DFT results

Compound  Space group  Case  Functional  Remark  Result
monoclinic Ga2O3  -  C interstitial defect, net spin 0 μB at charge +4 and 1 μB at charge +3  DD-r²SCAN  one charge is never the lowest (negative U); such values missed their lab check  vertical photoionisation energy for electron release from charge state +3 4.60 eV
m-HfO2  -  Sr substitutional on Hf, net spin 0 μB at charge 0 and 1 μB at charge -1, in a metastable form at charge -1  DD-r²SCAN  one charge is never the lowest (negative U); the host also self-traps holes; such values missed their lab check  vertical optical transition energy for hole ionization at q = 0 6.27 eV
alpha-quartz SiO2  -  K interstitial defect, net spin 1 μB at charge 0 and 0 μB at charge -1, in a metastable form at charge -1  DFT (r2SCAN)  one charge is never the lowest (negative U); such energies were too low in their lab check  vertical photoionisation energy for electron release from charge state -1 2.19 eV; E_em^vert (h⁺ capture, initial q = -1) 4.41 eV
diamond cubic Si  Fd-3m  Sb on Si's site next to interstitial Cl, net spin 1 μB at charge +1 and 0 μB at charge 0, in a metastable form at charge 0  DFT (r2SCAN)  one charge is never the lowest (negative U); the pair isn't bound at some charges; such energies were too low in their lab check  vertical photoionisation energy for electron release from charge state 0 0.49 eV; E_em^vert (h⁺ capture, initial q = 0) 0.29 eV
monoclinic ZrO2  P2_1/c  Rh substitutional on Zr, net spin 0 μB at charge -1 and 1 μB at charge -2  DFT (r2SCAN)  one charge is never the lowest (negative U); such energies were too low in their lab check  vertical photoionisation energy for electron release from charge state -2 2.10 eV
4H-SiC  P63mc  Cr on Si's site, on the quasi-cubic site of Si, net spin 3 μB at charge -1 and 4 μB at charge -2  hybrid DFT (HSE06)  such energies were too low in their lab check  vertical photoionisation energy for electron release from charge state -2 0.47 eV; E_em^vert (h⁺ capture, initial q = -2) 2.67 eV
β-Si3N4  -  Ge substitutional on Si, net spin 1 μB at charge -1 and 0 μB at charge -2  HISS  one charge is never the lowest (negative U); it has rearranged away from the named sites; such values missed their lab check  vertical photoionisation energy for electron release from charge state -2 4.08 eV; E_em^vert (h⁺ capture, initial q = -2) 2.55 eV
InGaZnO4  P2/m  vacancy of O, with its cations ordered, on the O site with 1 Ga + 3 In neighbours at a mean 2.15 Å, net spin 0 μB at charge +2 and 1 μB at charge +1, in a metastable form at charge +1  DFT (r2SCAN)  one charge is never the lowest (negative U); one charge would lose its carrier to a band; such energies were too low in their lab check  vertical photoionisation energy for electron release from charge state +1 0.79 eV; E_em^vert (h⁺ capture, initial q = +1) 1.00 eV
zinc-blende SiGe  F-43m  interstitial Mn, an ordered alloy, net spin 4 μB at charge +1 and 3 μB at charge 0  HISS  the spin is unsure; one charge would lose its carrier to a band; such values missed their lab check  vertical photoionisation energy for electron release from charge state 0 0.08 eV; E_em^vert (h⁺ capture, initial q = 0) 1.27 eV
bixbyite In2O3  -  vanadium substitutional on In, on the In site with 6 O neighbours at a mean 2.19 Å, net spin 0 μB at charge +2 and 1 μB at charge +1  hybrid DFT (HSE06)  such energies were too low in their lab check  vertical photoionisation energy for electron release from charge state +1 2.06 eV
α-Al2O3  R-3c  Ir interstitial defect, net spin 0 μB at charge -1 and 1 μB at charge -2  DD-r²SCAN  the same atoms are lower as another defect; such values missed their lab check  vertical photoionisation energy for electron release from charge state -2 4.92 eV; E_em^vert (h⁺ capture, initial q = -2) 5.23 eV
Ga1 N1  -  Au interstitial defect, net spin 0 μB at charge +1 and 1 μB at charge 0, in a metastable form at charge +1  hybrid DFT (HSE06)  such energies were too low in their lab check  vertical photoionisation energy for electron release from charge state 0 1.14 eV; E_em^vert (h⁺ capture, initial q = 0) 2.07 eV
hexagonal La2O3  P-3m1  Zr substitutional on La, net spin 0 μB at charge +1 and 1 μB at charge 0, in a metastable form at charge +1  DD-r²SCAN  such values missed their lab check  vertical photoionisation energy for electron release from charge state 0 1.97 eV
HfZrO4  Pc  Y on Hf's site, net spin 1 μB at charge 0 and 0 μB at charge -1  DFT (r2SCAN)  the same atoms are lower as another defect; the host also self-traps holes; such energies were too low in their lab check  vertical optical transition energy for hole ionization at q = 0 1.01 eV